Calculated properties

HSEsol gives YSeS in Pmmm (1 + 1 superlattice) a calculated bandgap energy of 0.93 eV.
DFT-HSE06 gives Ba₆SnGeO₂ in P4/mmm (1 + 1 superlattice) a calculated bandgap energy of 0.00 eV.
DFT-HSE06 predicts that PbSnTeSe in Pm (1 + 1 superlattice) has a calculated bandgap energy of 0.75 eV.
DFT-HSE06 gives CuNiO₂ in Pmmm (1 + 1 superlattice) a calculated bandgap energy of 0.00 eV. Experimentally, CuNiO2 (phase not stated) has a band gap of 2.4 eV (sol-gel film, grain size 115 nm).
DFT-PBEsol gives HfFeIr₂Co₂Al₂ in P4̄m2 a calculated bandgap energy of 0.00 eV.
HSE12s gives NpAl₂ in P6/mmm a calculated bandgap energy of 0.00 eV. In the lab, NpAl2 (MgCu2 type, Fd-3m) shows a band gap of 0 eV (metallic, no gap).
DFT-PBEsol gives SrNiRuSiGe in P4̄m2 (2 + 2 superlattice) a calculated bandgap energy of 0.00 eV.
DFT-HSE06 predicts that a 2D form of NpO₂F₂ has a calculated bandgap energy of 3.56 eV.
DFT-HSE06 gives NiAs-type SnCu in P63/mmc a calculated bandgap energy of 0.00 eV.
DFT-HSE06 gives TaMoRu2Si2 in Pmm2 (2 + 2 superlattice) a calculated bandgap energy of 0.00 eV.
DFT (LDA) gives CuCNSe in R3m a calculated bandgap energy of 1.57 eV.
DFT-HSE06 gives AgAuGeO₂ in C2/c a calculated bandgap energy of 1.71 eV.
r2SCAN+rVV10 gives Pd₂Te in P6₃/mmc a calculated bandgap energy of 0.00 eV.
DFT-HSE06 gives GeSe2 in I-42d a calculated bandgap energy of 2.58 eV. When GeSe2 (amorphous) is measured, the optical gap is 2.2 eV (optical absorption).
WC predicts that PuRh₃B₂ in P6/mmm has a calculated bandgap energy of 0.00 eV.
DFT-HSE06 gives Sc3SiS2 in Immm a calculated bandgap energy of 0.00 eV.
DFT-HSE06 gives InSnCu₂ in P6̄m2 (3 + 3 superlattice) a calculated bandgap energy of 0.00 eV.
DFT-HSE06 predicts that Cs₂BiSbS₄ in P3m1 (3 + 3 superlattice) has a calculated bandgap energy of 1.09 eV.
DFT-HSE06 gives SrCaAgMg in Pm (1 + 1 superlattice) a calculated bandgap energy of 0.00 eV.
HISS predicts that B2 NdHg has a calculated bandgap energy of 0.00 eV.
DFT (LDA) gives La₂AgAuIn₆ in P4mm (2 + 2 superlattice) a calculated bandgap energy of 0.00 eV.
DFT-HSE06 gives SbNbO₄ in Cmc2₁ a calculated bandgap energy of 3.34 eV. When SbNbO4 (Pna21) is measured, the band gap is 3.1 eV (powder).
vdW-DF-cx gives SnSiO₄ in Cmmm a calculated bandgap energy of 1.54 eV.
vdW-DF gives Al2SeSCl2 in Pm a calculated bandgap energy of 3.77 eV.
DFT-HSE06 predicts that NbWB4 in R3m (1 + 1 superlattice) has a calculated bandgap energy of 0.00 eV.
PBEsol+D3(BJ) predicts that MgAu₂Ga in P6₃/mmc has a calculated bandgap energy of 0.00 eV.
DFT-PBEsol gives Fe6AlGa in Pmmn (2 + 2 superlattice) a calculated bandgap energy of 0.00 eV.
DFT-HSE06 gives Sc₄SbAsS₂ in R3̄m (1 + 1 superlattice) a calculated bandgap energy of 0.00 eV.
DFT-PBEsol predicts that ZrNbMo₂Ge₂ in Pmn2₁ has a calculated bandgap energy of 0.00 eV.
mTASK gives Mg2Ag2AsP in P4/nmm (4 + 4 superlattice) a calculated bandgap energy of 0.39 eV.
HISS predicts that a 2D form of GaAlSeS has a calculated bandgap energy of 3.13 eV.
PBE0 predicts that CaMgPb₂P₄ in P222₁ (2 + 2 superlattice) (remark: doubtful: differences from other cells or methods may come from unequal k-meshes, smearings or other settings) has a calculated bandgap energy of 1.75 eV.